PBEsol gives Pt₂FeCo (No. 44) a total magnetic moment per atom of 1.37 μ_B/atom. MGGAC gives Cd₄GeSiO₈ (No. 10) (+0.8% (010) biaxial strain) a m_h* (harmonic average over directions) of 2.039 m_e. MACE-MPA-0 (machine-learned potential) gives TaPt₂Ni (No. 119) an elastic Debye temperature θ_D of 328.7 K. DD-RSH-CAM gives Ag₃VS₃Te (No. 160) a calculated energy band gap of 2.03 eV. r2SCAN+D3(BJ) gives Ga₇AlTe₂Se₆ (No. 156) ([1-100] axis strained uniaxially by -1%) an electron effective mass of 0.43 m_e. PET-OMAD-S (machine-learned potential) predicts that Ga₄BSbAs₄ (No. 44) (remark: without LO-TO splitting) has a highest optical phonon frequency at Γ of 533 1/cm. SCAN predicts that ScB₃N₄ (No. 215) (ordered P-43m structure) has a median energy of optical transitions of 8.880 eV. HSE06 predicts that Ba₂Sb₃AsP₂ (No. 1) has a formation enthalpy of -0.63 eV atom⁻¹. PET-OMat-S (machine-learned potential) gives Sc₃Pd₄Zn₂ (No. 12) a bulk modulus B of 100 GPa. r2SCAN gives AgBSe₂ (No. 122) an electron effective mass of 0.22 m_e. HSE06 predicts that In₂ScB₂N₅ (No. 160) (at the lattice parameters of In₂GaB₂N₅) has a calculated direct band gap of 2.234 eV. r2SCAN predicts that Co₄PtNi₄ (No. 139) (uniaxially strained by +2.4% along [100], zero transverse strain) has an avg. NN distance r_NN of 2.443 angstrom, a d_min(Ni–first shell) of 2.447 angstrom and a longest Ni–X distance (X = first-shell neighbor) of 2.662 angstrom. TM gives Fe₂Co₃Ga (No. 164) a mean density of states in a window of roughly ±0.4 eV centred on E_F of 0.411 states/eV per atom, a spin polarisation of the electronic states near the Fermi level of -13.44 % and a maximum spin magnetic moment on a single atom of 2.827 μ_B. SevenNet-l3i5 (machine-learned potential) predicts that BaSr₃Au₄Si₄ (No. 12) has a formation enthalpy of -0.62 eV atom⁻¹. r2SCAN gives In₃AlN₃As (No. 6) (-2.4% (100) biaxial strain) a cell length a of 5.964 angstrom, a b of 3.581 angstrom, a unit cell dimension c of 6.129 angstrom, a volumetric mass density of 6.198 g/cm3, an avg. NN distance r_NN of 2.074 angstrom and a d_min(As–first shell) of 2.351 angstrom. vdW-DF2 gives bismuth tribromide (BiBr₃) (No. 14) ([010] axis strained uniaxially by -1%) (remark: doubtful) a m_h* (harmonic average over directions) of 1.540 m_e.